1. HfTi2GeO8 (Cmm2), neutral O vacancy (site 1 of 4), simulation box of 24 atoms: DFT (PBEsol) mean radial displacement of the defect's first coordination shell (positive outward) 0.087 Å, maximum host-atom displacement 0.352 Å
2. ordered Sc0.25In0.5Al0.25N (Cmmm), neutral N interstitial, 32-atom host supercell, chemical potentials taken from the elemental phases: MACE-MPA-0 (machine-learned potential) formation energy 2.26 eV
3. HfSiO4 (F-43m), (110) surface plane, d_slab = 11.7 Å: r2SCAN meta-GGA conduction band minimum below the vacuum level 4.48 eV
4. ordered In0.75Al0.25P0.75Sb0.25 (Cm): AM05 volume 26.7 Å³/atom
5. ordered In0.25Ga0.75P0.25Sb0.75 (Pm): DFT (PBEsol) crystallographic density D_x 5.385 g/cc, avg. NN distance r_NN 2.537 Å, a-axis length 7.416 Å, unit-cell parameter b 4.265 Å, lattice parameter c 7.447 Å, angle β between the conventional lattice vectors a and c 109.5 °
6. MgO (Fm-3m), (110) surface plane, d_slab = 9.0 Å: DFT (PBEsol) (remark: doubtful: it includes the strain energy of another functional's geometry) surface formation energy 2.28 J/m^2; vs lab value: MgO (Fm-3m): surface energy 1.2 J/m² (298 K)
7. ordered W0.5Mo0.5Te2 (C2/m), ultrathin sheet, thickness 1 layer: rev-vdW-DF2 calculated VBM–CBM gap 1.11 eV
8. MoTe4Br (P-1), ultrathin sheet, number of layers: 2: HSE06@PBE VBM depth below vacuum 5.15 eV
9. In2O3 (C2/m), (001) surface plane, d_slab = 13.2 Å: DFT (PBEsol) VBM depth below vacuum 6.57 eV; vs lab value: In2O3 (Ia-3): ionisation energy 8.15 eV
10. Sc2AlN3 (C2/m): MACE-MPA-0 (machine-learned potential) volume 10.6 Å³/atom
11. TiPt2Se6 (P-3m1), P substituting for Se (site 1 of 3), 1 in 24: PBE+D3(BJ) a-axis length 3.680 Å, lattice parameter c 15.56 Å, average nearest-neighbor distance at the 3-coordinate dopant site 2.382 Å, relative change in mean atomic volume -1.010 %
12. ordered Sn0.25Ge0.75 (P-4m2): DFT (PBEsol) DOS within ~0.4 eV of E_F 0.073 states/eV per atom, mixing energy relative to Ge and Sn in the Fd-3m structure 37.42 meV atom⁻¹
13. RuFe2 (Fmmm), (001) surface plane, d_slab = 6.2 Å: DFT (PBE) net spin moment 2.08 μB per atom
14. CrB-type YSi (Cmcm), (100) surface plane, d_slab = 8.6 Å: DFT (PBE) avg. NN distance r_NN 2.697 Å, distance between the top and bottom atomic planes of the slab 6.413 Å, minimum atomic pair distance r_min 2.403 Å
15. AgNO2 (Imm2), ultrathin sheet, number of layers: 5: HSE06@PBE conduction band minimum below the vacuum level 5.13 eV
16. ordered Cd0.4Zn0.6S (R3m): Stillinger-Weber (force field) volume 21.7 Å³/atom
17. A15 Nb3Ge, neutral C interstitial, simulation box of 32 atoms: DFT (PBEsol) DOS within ~0.4 eV of E_F 0.889 states/eV per atom
18. HfTiGe2Si2 (F222), (110) surface, 8.7 Å film: DFT (PBE) avg. NN distance r_NN 2.590 Å, distance between the top and bottom atomic planes of the slab 7.729 Å, minimum atomic pair distance r_min 2.522 Å
19. B20 RuGe (P2_13), (001) surface plane, d_slab = 7.2 Å: BLYP (remark: doubtful: it includes the strain energy of another functional's geometry) surface formation energy 0.87 J/m^2
20. FeB-type TiB: rev-vdW-DF2 DOS within ~0.2 eV of E_F 0.497 states/eV per atom
21. AuGaO3 (Cc), (010) surface plane, d_slab = 6.3 Å: DFT (PBEsol) VBM depth below vacuum 6.53 eV
22. Bi5SbTe5Se (P3m1): DFT-LDA volume 32.0 Å³/atom
23. CaCr2S4 (Fd-3m): DFT (PBE) max. atomic spin moment m_s 2.965 Bohr magnetons
24. rhombohedral Al4C3 (R-3m), (11-20) surface, 6.7 Å film: HSE06 hybrid DFT VBM depth below vacuum 5.25 eV
25. ilmenite-type MnNiO3, Si at the Ni position, 1-in-8 replacement: DFT (PBEsol) a-axis length 4.855 Å, lattice parameter c 13.29 Å, average nearest-neighbor distance at the 6-coordinate dopant site 1.828 Å, relative change in mean atomic volume 0.189 %
26. monoclinic AlGaO3, (100) surface plane, d_slab = 5.9 Å: DFT (PBEsol) VBM depth below vacuum 6.90 eV
27. ordered Sb2S1.5Se1.5 (Pmc2_1): PBE+D3(BJ) formation enthalpy -0.32 eV per atom
28. Ca2ZrHfO6 (R3m): DFT (PBE) formation enthalpy -3.25 eV per atom
29. CoPd, (11-20)-cut slab, ≈8-Å-thick layer: DFT (PBEsol) WF 4.69 eV
30. ε-Ag3Sn, (100) surface plane, d_slab = 7.3 Å: DFT (PBE) DOS within ~0.2 eV of E_F 0.323 states/eV per atom
31. Ti4HgPbC2 (P-6m2), neutral Ti vacancy (site 2 of 2), 32-atom cell: optB88-vdW DOS within ~0.4 eV of E_F 0.535 states/eV per atom
32. Y2Sc2InN5 (C2/m), neutral N vacancy (next to 1 In, 3 Sc and 2 Y), simulation box of 30 atoms: DFT (PBE) mean radial displacement of the defect's first coordination shell (positive outward) 0.060 Å, maximum host-atom displacement 0.229 Å